First-principles data

We ran TASK on r2SCAN geometries on ZnO (P63mc) with S on 2.78% of the O sites (1.2×10²¹ cm⁻³) (periodic array of neutral dopants, at the undoped r2SCAN lattice, no spin-orbit coupling) (remark: not checked against measurements) and found that its dopant scattering strength for electrons 1.05 eV from the band edge at scattering vector 0.60 Å⁻¹, as rms matrix element times cell volume is 45 eV Å³.

When the reaction PhEt* → cyclo[C(CHCH3)CHCHCHCHCH]* + H* on Ru(0001) (PhEt: ethylbenzene) is calculated with RPBE//rev-vdW-DF2, the forward barrier E_a,fwd, referenced to the adsorbed reactant is 0.40 eV and the saddle-point energy with respect to the gaseous reactant is -0.12 eV.

When a Si dangling bond (backed by three Si, a centre of the Pb family) near the interface of Si(110)/SiO2 interface, model 2 (1.2 angstroms inside the silicon from interface 1) is calculated with HISS (remark: one site in one model; the same calculation in HSE06 failed its lab check), the defect level (+1/0) above E_V of silicon is 0.16 eV and the defect level (0/-1) above E_V of silicon is 1.31 eV.

We ran rev-vdW-DF2 on SiCl on Co/Si-terminated CoSi2(110) (remark: this method missed its lab check) and found that its E_f [SiH4(g)/HCl(g)/H2(g) reference] is -1.75 eV.

We ran ωB97M-V//PBE0-D3(BJ) on the gas-phase reaction Sb(OEt)3 → Sb(OH)(OEt)2 + C2H4 (remark: not checked against measurements) and found that its enthalpy of reaction at 298 K is 54.1 kJ mol⁻¹, its ΔG_rxn at 298 K and 1 bar is 6 kJ mol⁻¹, its ΔG_rxn at 500 K and 1 bar is -29 kJ mol⁻¹ and its ΔG_rxn at 700 K and 1 bar is -65 kJ mol⁻¹.

We ran optB88-vdW//rev-vdW-DF2 on SiF2* on Si-terminated TiSi2(021) (C49 phase, cell with a < c < b) (remark: the same calculation in rev-vdW-DF2 missed its lab check on binding energies) and found that its ΔG_ads (harmonic approximation, 200 °C, 10 Pa) is -0.56 eV, its ΔG_ads (harmonic approximation, 300 °C, 10 Pa) is -0.30 eV and its ΔG_ads (harmonic approximation, 400 °C, 10 Pa) is -0.05 eV.

We ran PBE0-D3(BJ)/SMD//B3LYP-D4 on water-induced Si–H bond rupture in SiH2(GeH3)–H, a cluster model for SiGe, in aqueous solution (direct pathway with no adduct intermediate, in pure water, 3 extra water molecules treated explicitly) (remark: this method missed its lab check) and found that its Gibbs energy of activation at 25 °C taken as the largest increase from the reactants or any preceding minimum is 120.0 kJ mol⁻¹ and its log10 of the pseudo-first-order Eyring rate constant per bond in s⁻¹ at 25 °C in pure water is -8.2.

When P21/c Hf0.5Zr0.5O2 with 9.38% of the cations replaced by Si (unstressed, disorder represented by a single Zr15Hf14Si3O64 quasirandom cell) is calculated with r2SCAN (remark: not checked against measurements; the monoclinic phase is strongly distorted), the pseudocubic short-axis length is 5.088 angstrom, the intermediate pseudocubic lattice constant is 5.109 angstrom and the longest pseudocubic axis is 5.368 angstrom.

We ran r2SCAN+rVV10//rev-vdW-DF2 on the SiBr/W(110) adsorption system (remark: the same calculation in rev-vdW-DF2 missed its lab check) and found that its E_f [SiH4(g)/HBr(g)/H2(g) reference] is -2.88 eV.

We ran RPBE on r2SCAN geometries on the recoil ejection of Cl from the surface of Si(100)-(2×1), with one H on each dimer atom, then modified (added HCl: 2.5 per nm²) (kick along the outward normal to the Cl atom, which has 1 Cl-Si bond to the surface and is outermost, 1.18 nm² cell at 0 K) (remark: the same calculation in r2SCAN missed its lab check on differences between elements' cohesive energies) and found that its E_removal (neutral Cl to infinite separation, unrelaxed) is 4.25 eV.

We ran LAK + Boltzmann transport with a constant mean free path on monoclinic LaPt2Ge2 (P2_1/c) (relaxed using the r2SCAN functional, b the shortest axis and a the longest) (remark: not checked against measurements) and found that its orbital contribution to the transverse MR ratio (3-axis avg., B·λ = 100 T·nm) is 4.2 %, its orbital contribution to the transverse MR ratio (3-axis avg., B·λ = 1000 T·nm) is 93 %, its longitudinal orbital MR (three-axis average, field × mean free path = 100 T nm) is 2.2 % and its longitudinal orbital MR (three-axis average, field × mean free path = 1000 T nm) is 32 %.

When substitutional Ti on the Ga site (Ti_Ga) in hexagonal GaN (0 charge state, S = 1/2, symmetry close to Cs) is calculated with r2SCAN on HSE06 geometries, the total gallium spin population is 0.07 electrons, the total nitrogen spin population is 0.07 electrons and the total titanium spin population is 0.85 electrons.

When F on O's site in amorphous InGaZnO4 (cooled at 270 K/ps) (at an O site originally bonded to Ga at 1.90 Å, Zn at 1.98 Å, Zn at 2.05 Å, In at 2.19 Å, Fermi level at the conduction band minimum, against ½F2 and ½O2) is calculated with HISS (remark: a learned potential made the glass; not checked against measurements; one site in one model), the E_form, charge state +1 is -0.38 eV.

When gaseous InMe3(PMe3)⁻ (doublet, in loosely held pieces, anion of: trimethyl(trimethylphosphine)indium) is calculated with ωB97X-D3(BJ) (remark: the ion is at best metastable), the net atomic charge of indium in the Hirshfeld scheme is 0.10 e and the Hirshfeld spin population on the In atom is 0.73.

We ran PBE0-D3(BJ)//ωB97X-D3(BJ) on gaseous MgCl(OtBu) (name: (tert-butoxo)chloromagnesium) (remark: not checked against measurements) and found that its vertical ionization energy is 9.32 eV, its ionization energy (adiabatic) is 8.82 eV, its vertical electron affinity (VEA) is 0.32 eV, its AEA is 0.88 eV and its vertical electron detachment energy of the anion is 1.73 eV.

We ran RPBE on Ni substituting for Si at the coincidence interface of Pnma NiSi(010) with Ta-terminated WC-type TaN(0001) (antisite coverage of 1 per 1.42 nm², lattice matching 5:19 (surface cells), θ = 7.4°, ε(TaN) = 3.5%, -3%) (remark: the same calculation in r2SCAN missed its lab check; an idealized interface, with no sites tried inside the TaN; the conductor would break within itself first) and found that its change in work of separation per antisite atom from the Rice–Wang model, antisite on the TaN fracture surface, negative for embrittlement is 0.41 eV.

We ran binary-encounter-Bethe (BEB) theory on Hartree-Fock orbitals with an ωB97M-V threshold on gaseous Zr(OMe)4(CO) (name: carbonyltetramethoxozirconium) (remark: not checked against measurements; Hartree-Fock's electronic state may differ from DFT's) and found that its maximum total EI cross section is 24.2 Å² and its E(σ_max) for electron-impact ionization is 86 eV.

When the gas-phase reaction AlMe2(StBu) → AlMe2(SH) + Me2C=CH2 is calculated with PBE0-D3(BJ), the absolute wavenumber of the transition state's imaginary normal mode is 918 cm⁻¹, the C···H separation in the TS structure for the bond undergoing scission is 1.213 angstrom, the S···C separation in the TS structure for the bond undergoing scission is 2.876 angstrom and the S-H distance of the forming bond at the TS is 1.917 angstrom.

We ran scalar-relativistic r2SCAN on an isolated system of one neutral cesium atom and one neutral thallium atom (zero of energy at infinitely separated atoms, lowest electronic state obtained) (remark: not checked against measurements; lacks spin-orbit coupling, which matters here) and found that its E_int at R = 1.2 Å is 163.5 eV, its E_int at R = 1.3 Å is 110.2 eV, its E_int at R = 1.4 Å is 75.61 eV, its E_int at R = 1.5 Å is 52.58 eV, its E_int at R = 1.6 Å is 36.92 eV and its E_int at R = 1.8 Å is 18.53 eV.

When an O atom (bonded to C, and to Cu of the surface; accepting an H bond from O) of intact adsorbed acetylacetone (enol) on bare Cu(111) (coverage 1.14 per nm²) is calculated with r2SCAN ΔSCF on r2SCAN+rVV10 geometries (remark: not checked against measurements), the core-level O 1s binding-energy shift (relative to O bonded to C in gaseous Hacac, after adding the adsorbate-free surface's work function) is -1.03 eV, the initial-state part of the O 1s shift (relative to O bonded to C in gaseous Hacac, after adding the adsorbate-free surface's work function) is 1.63 eV and the final-state (screening) part of the O 1s shift (relative to O bonded to C in gaseous Hacac, after adding the adsorbate-free surface's work function) is -2.66 eV.

We ran HSE06 on oxygen vacancy (V_O) in amorphous indium gallium oxide with In:Ga = 2:1 (averaged over samples, E_F at the CBM, relative to ½O2) (remark: a learned potential made the glass; not checked against measurements) and found that its sum of the lowest formation energy and the long-range migration barrier, charge +2 is 2.65 eV.

When Al(C2H5)3* + ScI3* -> Al(C2H5)3I* + ScI2* on Al/Sc-terminated Al3Sc (111) is calculated with harmonic transition-state theory on optB88-vdW//rev-vdW-DF2 (remark: the same calculation in rev-vdW-DF2 missed its lab check on barriers), the 200 °C forward rate constant per site at unit coverages, log10(k/s⁻¹) is -1.0, the 300 °C forward rate constant per site at unit coverages, log10(k/s⁻¹) is 1.5, the 400 °C forward rate constant per site at unit coverages, log10(k/s⁻¹) is 3.2 and the log10 of the reverse rate coefficient in s⁻¹ per surface site at 300 °C, for unit coverages of the reacting species is 10.0.

We ran ωB97M-V//ωB97X-D3(BJ) on the gas-phase ion-pair formation e⁻ + GaF3(OMe2) → GaF3⁻ + Me2O⁺ + e⁻ (remark: not checked against measurements) and found that its thermochemical threshold E_th(0 K) is 9.17 eV.

We ran ωB97M-V//ωB97X-D3(BJ) on gaseous SiCpF3 (name: (cyclopentadienyl)trifluorosilane) and found that its contribution of carbon 2p atomic orbitals to the molecular orbital that loses an electron on vertical ionization is 98 % and its r.m.s. radius of the orbital that loses an electron on vertical ionisation is 1.7 angstrom.

We ran r2SCAN+rVV10 on the etch step (*O)2SiF2 + HF(g) → (*O)SiF3 + *OH (HF breaking the Si-O back bond) on α-quartz SiO2(0001) with 9.7 geminal silanols per nm² (1.44 nm² cell) (remark: this method missed its lab check on barriers; a higher saddle may lie on the way) and found that its intrinsic activation energy (relative to the adsorbed reactant) is 1.48 eV, its ΔE_TS (relative to the separated reactants) is 0.78 eV and its reverse activation barrier, E_a,rev is 0.97 eV.

When an In atom (neighbours O at 2.06, 2.10, 2.11 and 2.12 Å; H at 2.41 Å; nearest metal In at 3.48 Å; 2.41 Å from the defect) at an O vacancy holding two H (charge +1; as two H on metals; the missing O was bonded to 3 In; nearest metals In at 2.1 Å, In at 2.1 Å, In at 2.2 Å, Zn at 3.3 Å and Zn at 3.4 Å) in amorphous In-Zn oxide (In:Zn = 5:1) is calculated with r2SCAN (remark: a learned potential made the glass; the structure isn't a minimum in HSE06; this method's Ga and In couplings were 30 to 70% too small in two measured radicals; the isotropic part lacks core polarization; this form is never the stable one in HSE06), the ¹¹⁵In isotropic hyperfine coupling constant is -111 MHz, the smallest-magnitude eigenvalue of the In-115 hyperfine matrix is -104 MHz, the principal hyperfine parameter A_ii of ¹¹⁵In (second largest in magnitude) is -113 MHz and the strongest principal hyperfine coupling to the indium-115 nucleus is -115 MHz.

When Rh self-diffusion in bulk Rh is calculated with RPBE+D4 (remark: the same calculation in r2SCAN missed its lab check), the E_a (diffusion, incl. any defect formation) is 4.68 eV.

When an O atom (bonded to 3 In at 2.04 to 2.36 Å) in In-Ga-Zn oxide (amorphous, 3:1:2 metal atomic ratio) (pristine, quenched model 2) is calculated with r2SCAN (remark: such values missed their lab check; a learned potential made the glass), the oxygen-17 quadrupolar coupling C_Q is 5.11 MHz and the asymmetry parameter η of the electric field gradient tensor is 0.76.

We ran PBE0-D3(BJ)//ωB97X-D3(BJ) (ωB97X-V for some structures) on the gas-phase addition reaction of WOF4 with H2O giving W(OH)2F4 (remark: not checked against measurements) and found that its activation enthalpy at 298 K relative to the separated reactants on the singlet surface is 60.6 kJ mol⁻¹.

When initially clean Mo(100) after adsorption of 7.6 F atoms per nm² (lateral cell area of 0.79 nm²) is calculated with r2SCAN+rVV10 (remark: from a provisional projection; r2SCAN+rVV10's magnetism here may be an artefact), the mean F-Mo ICOHP for added F bonded to 2 Mo is -2.80 eV and the average covalent bond order ICOBI between F and Mo for newly added F bonded to 2 Mo is 0.31.

We ran PBEsol on HSE06 geometries on a vacancy of Ga in zinc-blende GaP (F-43m) (charge -2, spin 1/2, about C3v symmetry, nucleus: P with 3 Ga at 2.32 to 2.34 Å, 3.64 Å from the atom with the most spin, mean of 3 alike) and found that its spin density integrated over the atom's Voronoi cell is 0.043 electrons.

We ran HSE06 on r2SCAN+rVV10 geometries on polar orthorhombic (Pca21) ZrO2 with Y on 6.25% of the cation sites and Nb on 6.25% of the cation sites (stress-free, one quasi-random Zr28Y2Nb2O64 cell, uniform polarization reversal through the tetragonal structure) (remark: not checked against measurements; probably an upper bound) and found that its energy barrier to polarisation reversal, ΔE_b is 28.5 meV per formula unit.